{"formula": "NbN", "sg": "P-6m2", "case": "Co on N's site, rich limits set by the pure elements or spontaneous vacancies, ignoring other compounds", "xc": "optB86b-vdW on r²SCAN geometries", "remark": "not checked against measurements", "E_sol(Co), Nb-rich, μ_Co = E_bulk(Co) [eV]": 4.71, "E_sol(Co), N-rich, μ_Co = E_bulk(Co) [eV]": 7.38}
{"formula": "the gas-phase dissociation W(CO)2(PH3)⁺ → W(CO)(PH3) + CO⁺", "xc": "ωB97M-V//ωB97X-D3(BJ)", "remark": "not checked against measurements; a ground state's spin is unsure", "dissociation energy at 0 K [eV]": 9.89}
{"formula": "loss of O⁻ from CoOI2 on gas-phase electron attachment to leave neutral CoI2", "xc": "r²SCAN-D4//ωB97X-D3(BJ)", "remark": "not checked against measurements; a ground state's spin is unsure; an electronic state is unsure", "reaction threshold energy from thermochemistry at 0 K [eV]": 1.03}
{"formula": "monoclinic ZrO2", "sg": "P21/c", "case": "Al–H defect pair (Al(Zr)–H(i)), charge 0, atom: Al with 6 O at 1.87 to 2.13 Å, part of the defect", "xc": "PBEsol ΔSCF on r²SCAN geometries", "remark": "such values missed their lab check, which had only other elements", "Al 2p BE shift referenced to the aluminum-on-zirconium defect with charge -1 [eV]": 0.14}